hexagonal gallium nitride, In–Ca defect pair (In_Ga–Ca_Ga), charge 0, spin 1/2, about C1 symmetry, nucleus: Ga with 4 N at 1.92 to 1.95 Å, 1.95 Å from the atom with the most spin by DD-PBE0 on HSE06 geometries → ⁶⁹Ga nuclear quadrupole coupling eQV_zz/h 19.9 MHz, net spin within the atom's Voronoi cell -0.007 electrons